Computed values

When S on O's site near the interface of amorphous HfO2 on monolayer MoS2 (1.4 Å into the amorphous HfO2 from interface 2, at a site bonded to 3 Hf) is calculated with HISS (remark: one site in one model; a metastable level in HSE06; a nearby site is lower; a lower state of another sort isn't counted; includes a wider rearrangement of the stack; its depth differs with its charge; the same calculation in HSE06 missed its lab check), the (+4/+3) charge transition level above the VBM of monolayer MoS₂ is 1.13 eV.